compound & system & theory & remark & E_ads of the molecule (negative = bound) [eV] \\
\hline
bare Ru(0001) & H2 adsorbed on a full inhibitor layer of 1-hexyne (bound by BuCCH → C6H9* + ½ H2; 6.3 per nm²), 1.57 nm² cell & optB88-vdW//r2SCAN+rVV10 & r2SCAN+rVV10 missed its lab check on layers' densities and losses & -0.07 \\
model of the native oxide film on cobalt, wurtzite CoO(0001) with bridging OH at a surface density of 5.7 nm⁻² & tricarbonyl(trimethylenemethane)ruthenium adsorbed on a full inhibitor layer of butanethiol (bound by BuSH + OH* → C4H9S* + H2O; 5.7 per nm²), less one molecule per cell,, 1.40 nm² surface unit cell & rev-vdW-DF2//r2SCAN+rVV10 & not checked against measurements; this method nearly closes the oxide's gap & -0.41 \\
amorphous SiO₂ surface with an OH density of 4.1 nm⁻² & tris(methylcyclopentadienyl)yttrium adsorbed, 1.45 nm² surface unit cell & r2SCAN+rVV10 & not checked against measurements; one patch of a glass that a learned potential made; the slab has a lower form & -1.41 \\
bare W(110) & H2O adsorbed on a full inhibitor layer of butyltrihydroxysilane (bound by Si(nBu)(OH)3 → SiC4H11O3* + ½ H2; 5.4 per nm²), 1.48 nm² cell & optB88-vdW//r2SCAN+rVV10 & r2SCAN+rVV10 missed its lab check on layers' densities and losses; includes a rearrangement of the surface & -0.67 \\
clean molybdenum (110) surface & dimethylbis(methylcyclopentadienyl)hafnium adsorbed, 1.12 nm² surface unit cell & RPBE//r2SCAN+rVV10 & not checked against measurements; the adsorbed molecule has a nearly broken bond & 0.78 \\
bare Cu(111) & bis(cyclopentadienyl)dimethylhafnium adsorbed on a full inhibitor layer of butanethiol (bound by BuSH → C4H9S* + ½ H2; 6.1 per nm²), 1.48 nm² cell & r2SCAN+rVV10 & not checked against measurements & -0.44 \\
bare (001) face of TiSi₂ in the C54 structure (Strukturbericht notation) & MoCl5 adsorbed on a full inhibitor layer of 3-hexyne (bound by hexyne → C6H9* + H*; 2.6 per nm²), less one molecule per cell,, 1.57 nm² surface unit cell & optB88-vdW//r2SCAN+rVV10 & not checked against measurements; the slab has a lower form & -5.81 \\
amorphous HfO₂ surface with an OH density of 6.7 nm⁻² & (cyclopentadienyl)tris(dimethylamido)hafnium adsorbed on a full inhibitor layer of 1-hexyne (bound by BuCCH + OH* → C6H9* + H2O; 5.0 per nm²), 1.19 nm² surface unit cell & optB88-vdW//r2SCAN+rVV10 & not checked against measurements; one patch of a glass that a learned potential made & -1.14 \\